First-principles data

| Crystal | Symmetry | Case | Functional | Remark | Isotropic ¹¹B hyperfine coupling a [MHz] | Axial ¹¹B hyperfine coupling b (A∥ = a + 2b) [MHz] |
|---|---|---|---|---|---|---|
| h-BN | P6₃/mmc, no. 194 | Mg at the B position paired with a N-on-B antisite (Mg_B–N_B), at the measured lattice, charge +2, spin 1/2, about C1 symmetry, nucleus: B with 3 N at 1.43 to 1.44 Å, 1.43 Å from the atom with the most spin | DFT-HSE06 | in a test radical the isotropic part was over 25% off the all-electron value | -19.5 | 3.99 |